According to PBEsol+DMFT, ZrTiCo2 (P4/mmm) (P4/mmm order with 67% unlike pairs) has a largest long-lived d-shell local moment in the paramagnetic state of 0.547 μ_B, a largest instantaneous d-shell magnetic moment of 1.631 μ_B and a quasiparticle mass renormalisation of 1.803.

According to DFT-PBEsol, Y3AgPd2Si2Ge (No. 38) (+3% uniaxial strain parallel to [100]) has an atomic volume of 19 A^3/atom.

According to G0W0+BSE, C6H2B2Cl2S4 (No. 2) (under 2 GPa pressure) has a binding energy of the lowest zero-momentum exciton of 0.684 eV, an energy of the lowest optically active exciton of 3.904 eV and a refractive index at 589 nm including excitonic effects of 2.073.

According to DFT-PBEsol, Mo5Al2 (No. 166) has a density of 8.340 g/cc, a nearest-neighbor distance averaged over all atoms of 2.611 Å, a unit-cell parameter a of 4.417 Å, a length of lattice vector c of 18.87 Å and an average distance from the Mo site to its first coordination shell of 2.831 Å.

At the DFT-r2SCAN level, TiAg8 (I4/mmm) shows a D(E) averaged from about 0.2 eV below to about 0.2 eV above EF of 0.516 states/eV per atom, a spin polarisation near the Fermi level of 26.99 % and a maximum site-projected spin moment of 1.394 μ_B.

At the DFT-r2SCAN level, NiCrF5 (No. 15) shows an atomic volume of 12 A^3/atom.

According to PET-OMat-S (machine-learned potential), Co2TaSi2 (I4/mmm) (-2.4% biaxial strain in the (100) plane) has an atomic volume of 12 A^3/atom.

At the WC level, Na4SrCS (No. 187) shows a calculated energy gap of 0.0 eV.

At the mTASK level, Mg5TeSe4 (No. 71) ((100) in-plane biaxial strain of +1%) shows an electron effective mass m* of 0.35 m0.

At the MACE-MPA-0 (machine-learned potential) level, La2FeScSe6 (Fm-3m) (remark: without LO-TO splitting) shows a top zone-centre optical mode of 288 1/cm.

According to AK13, Cd3ZnS2Te2 (No. 156) has a hole eff. mass (directional harmonic avg.) of 0.473 m0.

At the DFT-r2SCAN level, PuRh2Si2 (I4/mmm) (+2% biaxial strain in the (100) plane) (remark: not the ground state) shows a calculated energy gap of 0.0 eV.

At the DFT-PBEsol level, SrCaV2O7 (C2) shows an incompressibility of 69 GPa.

According to DFT-PBEsol, W3CrB4 (No. 44) (+1.5% uniaxial strain parallel to [100]) has an atomic volume of 10 A^3/atom.

According to DFT-HSE06, La6InGe2 (No. 189) has a D(E) averaged from about 0.2 eV below to about 0.2 eV above EF of 0.700 states/eV per atom.

According to PET-MAD-S 1.6 (machine-learned potential), In2Al4PSb5 (P3m1) has a Hill-averaged shear modulus GH of 25.17 GPa, an E_VRH of 64.96 GPa, an elastic stiffness coefficient c11 of 85.76 GPa, an elastic stiffness coefficient c12 of 36.70 GPa, an elastic stiffness coefficient c13 of 28.30 GPa and an elastic stiffness coefficient c33 of 106.9 GPa.